Simulation summary

formula & space group & method & magnetic moment [μB per atom] \\
\hline
monoclinic Tl2CeP2S7 & P21/c, #14 & r²SCAN0 & 0.08 \\